Calculated properties

1. Cu5As2O10 (P-1): r2SCAN (remark: doubtful) formation energy per atom -0.99 eV per atom
2. TiNbCN (C2/m), (010) surface, 7.7 Å film: PBEsol vacuum work function 3.60 eV